Calculated properties

1. tetrafluorobenzene (C6H2F4) (space group P2_1/c, #14): rVV10 lowest optical-branch frequency at the BZ center (negative for an imaginary mode) 32.27 cm⁻¹
2. Cd6SnSiNF (space group F-43m, #216): HISS lowest optical-branch frequency at the BZ center (negative for an imaginary mode) -89.14 cm⁻¹
3. carbonyl sulfide (COS) (space group R3m, #160), at 3 GPa: PET-OMat-S+D3(BJ) (machine-learned potential) lowest optical-branch frequency at the BZ center (negative for an imaginary mode) 156.5 cm⁻¹
4. TiPt2S2Se4 (space group P3m1, #156): GFN1-xTB (tight binding) (remark: doubtful: it relaxed to a cell whose proportions differ from the given one's by over 8%) lowest optical-branch frequency at the BZ center (negative for an imaginary mode) -44.83 cm⁻¹
5. K2LiAs (space group Cmcm, #63): PET-MAD-S 1.6 (machine-learned potential) lowest optical-branch frequency at the BZ center (negative for an imaginary mode) 67.56 cm⁻¹
6. Pb2GeS3 (space group Amm2): SevenNet-0 (machine-learned potential) lowest optical-branch frequency at the BZ center (negative for an imaginary mode) -134.4 cm⁻¹
7. HgZn6Te7 (space group R3m, #160): MACE-MPA-0 (machine-learned potential) lowest optical-branch frequency at the BZ center (negative for an imaginary mode) 19.08 cm⁻¹
8. Zr3HfSb2As2 (space group P-6m2, #187): SevenNet-0 (machine-learned potential) lowest optical-branch frequency at the BZ center (negative for an imaginary mode) 30.88 cm⁻¹